MoBiAs [No. 12] by r2SCAN+SOC => DOS near E$_F$ (about ±0.2 eV) 0.719 states/eV per atom
Ge$_3$C [No. 166] by LAK => DOS near E$_F$ (about ±0.2 eV) 0.046 states/eV per atom
InGa$_2$TeSe$_2$ [No. 156], +1.2% biaxial strain in the (0001) plane by MACE-MPA-0+D3(BJ) (machine-learned potential) => average volume per atom 28.4 A^3/atom
HfTa$_2$O$_7$ [No. 205] by PET-OMAD-S+D3(BJ) (machine-learned potential) => VRH shear modulus G 24.64 GPa, Hill Young's modulus E$_H$ 62.44 GPa, elastic constant C$_{11}$ 90.59 GPa, elastic constant C$_{12}$ 21.75 GPa, elastic constant C$_{44}$ 19.65 GPa, Voigt-Reuss-Hill Poisson ratio ν$_{VRH}$ 0.267
Mg$_2$Al$_2$S$_3$Te$_2$ [No. 164] by DD-RSH-CAM+SOC => calculated minimum direct band gap 4.048 eV
Mo2NiB2 [Immm] by PBEsol => bulk resistivity at room temperature 23.0 uOhm cm; vs experiment: resistivity 41.5 μΩ cm
HgZn$_3$SeS$_3$ [No. 25] by PBEsol => bulk modulus K 70 GPa
GeSi$_6$C [No. 111], on the lattice of SnSi6C by HSE06 => DOS near E$_F$ (about ±0.2 eV) 0.010 states/eV per atom
chalcopyrite ZnSnN2 [I-42d] by GW (G₀W₀@r2SCAN) => calculated VBM–CBM gap 0.95 eV
Mn3ZnS2Te2 [Pm], +3.6% shear strain between [001] and [010] by r2SCAN+rVV10 => net magnetization 0.00 μB/atom
RuSi [Pnma] by r2SCAN => DOS near E$_F$ (about ±0.2 eV) 0.647 states/eV per atom
Rh$_5$Cd [No. 123], +1.2% uniaxial strain along [110] by HSE06 => average volume per atom 14.4 A^3/atom
Hf$_2$SnPtTe$_8$ [No. 156] by r2SCAN+rVV10 => calculated VBM–CBM gap 0.00 eV
GaBP$_2$ [No. 160], +2% biaxial strain in the (0001) plane by r2SCAN => softest optical mode frequency at q = 0 (negative if unstable) 136.6 1/cm, direction-averaged lattice contribution to the thermal conductivity at 300 K 34.27 W m⁻¹ K⁻¹, lattice thermal conductivity perpendicular to the c axis at 300 K 33.33 W m⁻¹ K⁻¹, c-axis component of the lattice thermal conductivity tensor at 300 K 36.16 W m⁻¹ K⁻¹, isotopically pure lattice thermal conductivity κ$_{pure}$ at 300 K, averaged over x, y and z 36.46 W m⁻¹ K⁻¹
Ni$_4$ZnSb [No. 12] by r2SCAN => calculated VBM–CBM gap 0.00 eV
VAl [Cmmm] by rSCAN => DOS near E$_F$ (about ±0.2 eV) 0.559 states/eV per atom, mean carrier speed at the Fermi energy 3.921 10⁵ m/s
Sr$_2$Co$_6$AlGa$_3$ [No. 187] by PBEsol+DMFT => max. long-lived d moment (PM state) 0.639 Bohr magnetons, largest instantaneous d-shell magnetic moment 1.476 Bohr magnetons, quasiparticle mass enhancement 1/Z 2.384
Ba3SrIn4N4 [I4mm] by PBEsol => formation energy per atom -0.44 eV atom⁻¹
In4SSeTe4 [Pm], in the Sb4SSeTe4 lattice by HISS => calculated VBM–CBM gap 0.44 eV
Li$_2$TlPBr$_6$ [No. 148] by HSE06 => calculated VBM–CBM gap 2.75 eV
Ga$_2$Al$_2$AsSb$_3$ [No. 8] by PET-OMat-S (machine-learned potential) => softest optical mode frequency at q = 0 (negative if unstable) 46.72 1/cm
La$_4$LuSc$_3$O$_{12}$ [No. 2] by HSE06 => average volume per atom 13.6 A^3/atom
Cu$_2$ZrSe$_3$ [No. 12] by r2SCAN+D3(BJ) => average volume per atom 20.6 A^3/atom
WRu$_2$Zn [No. 225], at 10 GPa by vdW-DF-cx => DOS near E$_F$ (about ±0.2 eV) 0.153 states/eV per atom, mean carrier speed at the Fermi energy 5.332 10⁵ m/s